TiCoRhAl (F-43m, no. 216)
functional: r2SCAN with spin–orbit coupling
orbital magnetic moment of cobalt with spins along c: 0.039 μB
orbital magnetic moment of rhodium with spins along c: 0.010 μB
Co orbital moment for magnetization along the a axis: 0.039 μB

CaPt2O4 (P42/mmc)
functional: DFT (r2SCAN)
T_vis of a 10 nm film: 74 %

rutile SnO2, Sb_Sn defect
functional: r2SCAN with HSE06 band edges
remark: further charges may be stable
(+/0) thermodynamic transition level above the valence band edge: 2.81 eV
measured: SnO2 (rutile, P42/mnm): defect level below the conduction band 0.0275 eV (for Sb, donor, donor density 9.4e16 cm-3)

CaAu2GeSe4 (I222, no. 23), 197Au Mössbauer effect
functional: r2SCAN+rVV10
ΔE_Q(Au): -4.53 mm/s
electric field gradient (EFG) V_zz at gold nuclei: -42.7 ×10²¹ V/m²
EFG asymmetry parameter η at the Au site: 0.04

CaSb2 (Pnma, no. 62)
functional: r2SCAN+rVV10
energy above the convex hull: 3 meV/atom

Mg3Al2Si3O12 (Ia-3d), at 300 K
functional: DFT (r2SCAN)
4ph percentage of the scattering rate of heat-carrying modes: 12
wave-like tunneling share of κ_L in percent: 49

Ca(H2SO4)2(HSO4)2 (P-1, no. 2)
functional: r2SCAN+rVV10
root-mean-square displacement of calcium atoms along a at 298 K: 0.135 Å
rms displacement u_rms of Ca along [010] at T = 298 K: 0.120 Å
root-mean-square displacement of calcium along the c axis at 298 K: 0.137 Å
root-mean-square displacement of hydrogen atoms along a at 298 K: 0.211 Å
rms displacement u_rms of H along [010] at T = 298 K: 0.179 Å
root-mean-square displacement of hydrogen along the c axis at 298 K: 0.223 Å

Rb3AuSi4 (Pmmn)
functional: r2SCAN shifted to the HSE06 gap
absorption coefficient at 589 nm from direct transitions: 23 per μm

LaTaN3 (C2/m, no. 12)
functional: DFT (r2SCAN)
electric field gradient (EFG) V_zz at lanthanum nuclei: -8.79 ×10²¹ V/m²
EFG asymmetry parameter η at the La site: 0.84
magnitude of e²qQ/h at the La site: 43.8 MHz
maximum lanthanum nuclear quadrupole resonance (NQR) frequency: 8.68 MHz
electric field gradient (EFG) V_zz at tantalum nuclei: 12.4 ×10²¹ V/m²
EFG asymmetry parameter η at the Ta site: 0.28

V6AuSn (Pm-3, no. 200), 197Au Mössbauer effect
functional: DFT (r2SCAN)
ΔE_Q(Au): 0.50 mm/s
electric field gradient (EFG) V_zz at gold nuclei: 4.74 ×10²¹ V/m²
EFG asymmetry parameter η at the Au site: 0.00

CaCoNi (Imma, no. 74)
functional: r2SCAN with spin–orbit coupling
orbital moment μ_L of Ni for b-axis magnetisation: 0.041 μB
orbital moment μ_L of Co for b-axis magnetisation: 0.092 μB

P-6m2 LiPd(10-10) on P4/mmm TiAlN2(001) [rock salt (100)]
functional: r2SCAN+rVV10
remark: the work of separation and contact potential missed their lab checks
ideal work of separation (W_sep): 2.09 J m⁻²
ΔΦ (film relative to the substrate): 1.52 eV

FePd4In (C2/m, no. 12)
functional: r2SCAN with spin–orbit coupling
magnetic anisotropy constant K: 0.33 MJ/m³
magnetocrystalline anisotropy (MCA): 0.19 meV per magnetic atom
magnetocrystalline anisotropy field μ₀H_A: 1.8 T
κ (magnetic hardness): 1.38
theoretical maximum energy product: 43 kJ/m³

Sc2Ru3Ir (P6_3/mmc, no. 194)
functional: DFT (r2SCAN)
magnitude of e²qQ/h at the Ru site: 18.2 MHz
maximum ruthenium nuclear quadrupole resonance (NQR) frequency: 5.33 MHz
electric field gradient (EFG) V_zz at iridium nuclei: -16.0 ×10²¹ V/m²
EFG asymmetry parameter η at the Ir site: 0.00
magnitude of e²qQ/h at the Ir site: 316 MHz
maximum iridium nuclear quadrupole resonance (NQR) frequency: 158 MHz

Fr2CoCl5 (I4mm, no. 107)
functional: r2SCAN+U+rVV10
net magnetization: 0.2 μB per atom

La3Ag2Au (P4/mmm, no. 123)
functional: DFT (r2SCAN)
electric field gradient (EFG) V_zz at gold nuclei: -3.27 ×10²¹ V/m²
EFG asymmetry parameter η at the Au site: 0.00
magnitude of e²qQ/h at the Au site: 43.2 MHz
maximum gold nuclear quadrupole resonance (NQR) frequency: 21.6 MHz

Sr4ZnGa (P4/mmm, no. 123)
functional: r2SCAN+rVV10
electric field gradient (EFG) V_zz at zinc nuclei: -0.02 ×10²¹ V/m²
electric field gradient (EFG) V_zz at gallium nuclei: -3.74 ×10²¹ V/m²
EFG asymmetry parameter η at the Ga site: 0.00
magnitude of e²qQ/h at the Ga site: 15.4 MHz
maximum gallium nuclear quadrupole resonance (NQR) frequency: 7.72 MHz

SrIrCl6 (C2/c, no. 15)
functional: r2SCAN+rVV10
electric field gradient (EFG) V_zz at iridium nuclei: -17.6 ×10²¹ V/m²
EFG asymmetry parameter η at the Ir site: 0.18

TlTbSe2 (R-3m, no. 166)
functional: r2SCAN+rVV10 and r2SCAN
e⁻ polaron eff. mass: 1.6 m0

BaRuIrGe2 (I-4m2)
functional: DFT (r2SCAN)
electric field gradient (EFG) V_zz at ruthenium nuclei: 3.16 ×10²¹ V/m²

Sr8AuIn2 (C2/m, no. 12)
functional: DFT (r2SCAN)
N_4d(E_F) of Sr in states/(eV·Sr atom): 0.51
N_5d(E_F) of Au in states/(eV·Au atom): 0.023
N_5s(E_F) of In in states/(eV·In atom): 0.013
N_5p(E_F) of In in states/(eV·In atom): 0.71

L12 Cu3Au, neutral v_Au defect, gold-rich environment
functional: DFT (r2SCAN)
energy of formation with atoms fixed at their unrelaxed positions: 1.80 eV

Sc2Ir3Al (P6_3/mmc, no. 194)
functional: DFT (r2SCAN)
magnitude of e²qQ/h at the Ir site: 629 MHz
maximum iridium nuclear quadrupole resonance (NQR) frequency: 354 MHz

Nb2MoTe4Se2 (R3m, no. 160)
functional: hybrid DFT (HSE06)
calculated min. direct gap: 0.29 eV